First-principles data

rev-vdW-DF2 predicts that CO adsorbed on Ru(0001) precovered with 7.9 O per nm² (1.02 nm² cell) has a shortest bond from adsorbate C to surface Ru of 1.91 Å and a C-O bond length within the adsorbate of 1.15 Å.